According to GLLB-SC, NaLiZnTe2 (P3m1) (+3% biaxial strain in the (0001) plane) has a mean electron mass of 0.14 m_e. According to PBEsol, Zr₄PSe₅ (C2/m, #12) (+1.6% isotropic strain within the (001) plane) has a volume of 22.7 Å³/atom. At the HSE06+D3 level, IF₅ (Cmc2₁, #36) (+2% isotropic strain within the (001) plane) shows a computed smallest direct gap of 6.622 eV, an energy relative to the unstrained cell of -0.082 meV/atom and a mean in-plane stress, positive in tension of 0.269 GPa. According to MACE-MPA-0 (machine-learned potential), BaZn₂ (Imma, #74) has a shear modulus (Hill average) of 10.50 GPa, a Young's modulus (Hill average) of 27.95 GPa, a Poisson's ratio (Hill average) of 0.331, a longitudinal speed of sound in a polycrystal of 2.737 km/s, a transverse speed of sound in a polycrystal of 1.375 km/s and an elastic Debye temperature of 153.6 K.